DFT-r2SCAN gives ScZrMn₄ (F-43m) (remark: doubtful: the cells may be in different spin or electronic states, so their differences needn't come from the stated change) a stiffness matrix element C44 of 62.67 GPa and a maximum atom-resolved spin moment of 3.486 μB.

DFT-PBEsol gives Ti₂VSi₂ (P4/mbm) (uniaxial strain ∥ [110]: +1%) a lowest optical-branch frequency at the BZ center (negative for an imaginary mode) of 140.5 cm-1.

DFT-r2SCAN predicts that ZrAlC₂ (P4/mmm) has a cell volume per atom of 11.7 A^3/atom.

WC gives TiMoN (P4/nmm) a near-Fermi-level density of states (DOS, window half-width ≈ 0.2 eV) of 0.613 states/eV per atom.